Within HSE06 on r2SCAN geometries, a Ga atom (bonded to 4 O; 2.64 Å from the defect) at interstitial H (charge -1; as H on metal; nearest metals In at 1.8 Å, In at 1.9 Å, Ga at 2.6 Å, Ga at 3.0 Å and Ga at 3.1 Å) in amorphous In-Ga-O with In:Ga = 1:2 (remark: such values missed their lab check; a learned potential made the glass; usually not the lowest form at this charge; includes a lasting rearrangement of the glass) is found to have a gallium-71 quadrupolar coupling C_Q of 19.6 MHz.

A Ga atom (bonded to 5 O; 3.04 Å from the defect) at interstitial H (charge +1; as a hydroxyl; nearest metals Ga at 2.4 Å, In at 2.6 Å, In at 2.6 Å, In at 2.7 Å and In at 2.9 Å) in amorphous In-Ga-O with In:Ga = 1:1 was studied in HSE06 on r2SCAN geometries (remark: such values missed their lab check; a learned potential made the glass), where its gallium-71 quadrupolar coupling C_Q equals -15.6 MHz.

Within LAK on r2SCAN geometries, a Ga atom (bonded to 4 O; 3.57 Å from the defect) at interstitial H (charge -1; as a hydroxyl; nearest metals Zn at 2.3 Å, Zn at 2.4 Å, Zn at 2.4 Å, Zn at 2.7 Å and Ga at 2.9 Å) in amorphous Ga-Zn-O with Ga:Zn = 1:2 (remark: such values missed their lab check; a learned potential made the glass; it may ionize in a larger cell; metals trap two of the electrons, and in HSE06 such forms are almost never as stable as charge +1; includes a lasting rearrangement of the glass) is found to have a gallium-71 quadrupolar coupling C_Q of 8.3 MHz.

Within HSE06 on r2SCAN geometries, a Ga atom (neighbours O at 1.80, 1.83, 1.84 and 1.96 Å; nearest metal In at 3.06 Å; 2.61 Å from the defect) at an O vacancy (charge +2; the missing O was bonded to 2 In and 1 Ga; nearest metals In at 2.5 Å, Ga at 2.6 Å, In at 2.6 Å, In at 3.2 Å and In at 3.5 Å) in amorphous oxide with a metal composition of In:Ga:Zn = 4:1:1 (remark: such values missed their lab check; a learned potential made the glass) is found to have a gallium-71 quadrupolar coupling C_Q of 25.1 MHz and a ηQ of 0.55.

A Ga atom (bonded to 5 O at 1.83 to 2.10 Å) in amorphous Ga-Zn-O with Ga:Zn = 5:1 (undefected host, quenched structure no. 8) was studied in r2SCAN with semicore states (remark: such values missed their lab check; a learned potential made the glass; the sign means little, as η is near 1), where its gallium-71 quadrupolar coupling C_Q equals 25.6 MHz.

Within r²SCAN, a Ga atom (bonded to 4 O; 3.51 Å from the defect) at an O vacancy (charge 0; the missing O was bonded to 3 Ga; nearest metals Ga at 1.5 Å, Ga at 1.9 Å, Ga at 2.2 Å, Ga at 3.1 Å and Zn at 3.4 Å) in amorphous Ga-Zn-O with Ga:Zn = 2:1 (remark: such values missed their lab check; a learned potential made the glass; includes a lasting rearrangement of the glass) is found to have a gallium-71 quadrupolar coupling C_Q of -15.7 MHz and a ηQ of 0.68.

Within r²SCAN, a Ga atom (bonded to 4 O; 3.38 Å from the defect) at an O vacancy holding two H (charge 0; as two H on metals; the missing O was bonded to 1 Ga and 3 Zn; nearest metals Ga at 1.6 Å, Zn at 2.1 Å, Zn at 2.2 Å, Zn at 2.7 Å and Zn at 3.4 Å) in amorphous In-Ga-Zn oxide (In:Ga:Zn = 1:3:6) (remark: such values missed their lab check; a learned potential made the glass) is found to have a gallium-71 quadrupolar coupling C_Q of -9.9 MHz and a ηQ of 0.62.

A Ga atom (bonded to 5 O; 3.85 Å from the defect) at interstitial H (charge -1; as H on metal; nearest metals Ga at 1.6 Å, In at 2.0 Å, In at 3.3 Å, Ga at 3.4 Å and Ga at 3.5 Å) in amorphous In-Ga-O with In:Ga = 1:5 was studied in HSE06 on r2SCAN geometries (remark: such values missed their lab check; a learned potential made the glass; usually not the lowest form at this charge), where its gallium-71 quadrupolar coupling C_Q equals 17.8 MHz.